First-principles data

With r2SCAN+rVV10, we obtain for ordered PbSnSe₁.₅Te₀.₅ in Amm2, #38 a me* of 0.23 mₑ. With DFT (PBEsol), we obtain for CsPbInBr₅Cl in P1, #1 a me* of 0.96 mₑ. With r2SCAN meta-GGA, we obtain for Y6TaNbO14 in C2 (remark: doubtful) a me* of 1.36 mₑ. With HSE06 hybrid DFT, we obtain for BaHfAsPO8 in Cm (remark: doubtful) a me* of 0.64 mₑ. With rev-vdW-DF2, we obtain for Sb4O2S2TeSe in Cm a me* of 0.26 mₑ. Calculations on ordered CaS₀.₈Se₀.₂ in C2/m, #12 with DFT (PBEsol) (remark: doubtful) yield a me* of 0.39 mₑ. With r2SCAN+D3(BJ), we obtain for an atomically thin sheet of ordered InSe₀.₅S₀.₅ in P6₃mc, #186 (1L) a me* of 0.23 mₑ. Calculations on ZnSiSb2 in I-42d with HSE06 hybrid DFT yield a me* of 0.16 mₑ. With HSE12s, we obtain for HfP₂O₆ClF in P3m1, #156 a me* of 1.03 mₑ. With LAK, we obtain for a sheet of HfTeSe4 in P2/m (3 layers) a me* of 0.18 mₑ. Calculations on a sheet of HfSHBr in R3m (2 layers) with DFT (PBEsol) (remark: doubtful: the result may have an error that comes from the set-up or the analysis) yield a me* of 2.82 mₑ. With r2SCAN meta-GGA, we obtain for In2Al3P4Sb in R3m (remark: doubtful) a me* of 0.36 mₑ.